DFT results

Cu11Ga3 [Pm] was studied in PBEsol, where its density of states within about 0.4 eV of the Fermi level equals 0.297 states/eV per atom.